B$_{3}$P$_{2}$Sb in Imm2 was studied in HSE06, where its calculated max. energy gap near E$_{F}$ equals 1.181 eV and its calculated HOMO-LUMO gap equals 1.181 eV.
Se-site S (S$_\text{Se}$) (next to 1 Hg and 3 Zn) in Zn$_{3}$HgSe$_{3}$Te in Pm (doped with 8.33% sulfur) was studied in HSE06, where its calculated max. energy gap near E$_{F}$ equals 1.081 eV and its calculated HOMO-LUMO gap equals 1.081 eV.